First-principles data

v2-sregTM gives Y3CBi (P4/mbm) a density of states within about 0.2 eV of the Fermi level of 0.647 states/eV per atom.